First-principles data

NiCuAl2 intermetallic (P4/mmm) by PET-OMat-S (machine-learned potential) (remark: without LO-TO splitting) -> top optical phonon 346 cm⁻¹
beryllium tungsten oxide BeWO4 (F-43m) by PBEsol -> lowest optical phonon at the zone centre (negative if imaginary) 32.78 cm⁻¹, mean electronic relative permittivity 2.457, long-wavelength refractive index (mean over directions) 1.567, birefringence (extraordinary less ordinary index) 0.000
TiTa2Ru3 (P4/mmm) by MACE-MPA-0 (machine-learned potential) (remark: without LO-TO splitting) -> top optical phonon 259 cm⁻¹
NiAs-type NiTe (P63/mmc) by PET-OMat-S (machine-learned potential) (remark: without LO-TO splitting) -> top optical phonon 190 cm⁻¹
ordered In0.5Al0.5P (P-4m2), lattice fixed to that of GaAlP2 by PBEsol -> mean electron mass 0.31 electron masses
B2PSb (R3m), under uniaxial strain of -1.5% in the [0001] direction by MACE-MPA-0 (machine-learned potential) -> energy relative to the unstrained cell 2.167 meV/atom, uniaxial stress, positive in tension -3.010 GPa
Ca2NSbSr (P4/mmm) by PBE -> shear modulus (Hill average) 44.58 GPa, Young's modulus (Hill average) 104.5 GPa, highest zone-centre vibration of the computed cell 303.5 cm⁻¹, Poisson's ratio (Hill average) 0.173, longitudinal speed of sound in a polycrystal 5.268 km/s, transverse speed of sound in a polycrystal 3.314 km/s
barium cadmium phosphide BaCd2P2 (P-3m1) by PET-OMat-S (machine-learned potential) -> mean lattice thermal conductivity at 300 K 3.612 W/(m K), lattice thermal conductivity across the c axis at 300 K 3.812 W/(m K), lattice thermal conductivity along the c axis at 300 K 3.212 W/(m K), mean lattice thermal conductivity at 300 K with a single isotope of each element 3.710 W/(m K)
B1 SeSr, (001) in-plane biaxial strain of +3% by PBEsol -> lowest optical phonon at the zone centre (negative if imaginary) 107.5 cm⁻¹, mean lattice thermal conductivity at 300 K 9.093 W/(m K), lattice thermal conductivity across the c axis at 300 K 7.381 W/(m K), lattice thermal conductivity along the c axis at 300 K 12.52 W/(m K), mean lattice thermal conductivity at 300 K with a single isotope of each element 9.471 W/(m K)
cubic perovskite BaF3Li, under uniaxial strain of +2% in the [001] direction by GW (G₀W₀@PBE) -> calculated smallest direct gap 9.729 eV [measured: unstrained BaF3Li (Pm-3m): band gap 9.8 eV]
TiWMoNi intermetallic (F-43m) by EAM (force field) -> lowest optical phonon at the zone centre (negative if imaginary) 179.8 cm⁻¹
cubic Laves phase Ir2Sr, under biaxial strain of +3% in the (001) plane, other dimensions fixed by PBEsol -> mean distance to the nearest neighbour 2.889 Å, shortest distance from Ir to its first shell of neighbours 2.742 Å, longest distance from Ir to its first shell of neighbours 2.782 Å